Y₂CdMgAs₂O₂ (P4̄m2) by r²SCAN+D3(BJ)-ATM => computed bandgap 1.5 eV
MgZrSb₂(101̄0) surface (P3̄m1), 3.5 Å slab by HSE => computed bandgap 0.0 eV
Y₂ScInN₄(110) surface (Pmm2), 8.4 Å slab by r²SCAN => computed bandgap 0.5 eV
TiBi (P4/nmm), sheet, 2L by DFT-LDA => computed bandgap 0.0 eV
Cu₂AgNi₃O₆ (C2/m) by HSE => computed bandgap 0.0 eV
Ti₆VFe₂Pt₃N₃ (C2/m) by HSE => computed bandgap 0.0 eV
Pd₃AuZn₄(110) surface (P4/mmm), 10.2 Å slab by HSE => computed bandgap 0.0 eV
SnSi₄ (Imm2) by sX-LDA => computed bandgap 0.5 eV